{"compound": "wurtzite AlN", "space_group": "P63mc", "system": "vacancy–silicon defect pair (V_N–Si_Al), charge -3, spin 1/2, about Cs symmetry, nucleus: Al with 4 N at 1.83 to 2.03 Å, 2.77 Å from the atom with the most spin", "method": "DD-PBE0 on HSE06 geometries", "remark": "the isotropic part lacks core polarization", "²⁷Al isotropic hyperfine coupling constant [MHz]": -5.55, "²⁷Al anisotropic hyperfine constant b (A∥ = a + 2b) [MHz]": 0.17}